Calculated properties

r2SCAN meta-GGA gives Cd₄HgO₅ (C2/m) a smallest first-neighbour distance of mercury of 2.413 Å and a maximum first-shell Hg–neighbour separation r_max of 2.447 Å.

HSE06 hybrid DFT predicts that Cd4ZnHgSe5Te (Cm) has a smallest first-neighbour distance of mercury of 2.662 Å and a maximum first-shell Hg–neighbour separation r_max of 2.780 Å.

HSE06 hybrid DFT predicts that Cd₂Hg₂S₂Se₃Zn (Cm) has a smallest first-neighbour distance of mercury of 2.565 Å and a maximum first-shell Hg–neighbour separation r_max of 2.670 Å.

r2SCAN+D3(BJ) gives Hg₂SO₄ (mercury(I) sulfate) (P2/c) a smallest first-neighbour distance of mercury of 2.214 Å and a maximum first-shell Hg–neighbour separation r_max of 2.214 Å.

r2SCAN meta-GGA gives Cu₂HgSeSiTe₃ (Cm) a smallest first-neighbour distance of mercury of 2.802 Å and a maximum first-shell Hg–neighbour separation r_max of 2.850 Å.

r2SCAN meta-GGA predicts that HgGaSe2 (I4/mcm) (at 4 GPa) (remark: doubtful) has a smallest first-neighbour distance of mercury of 3.057 Å.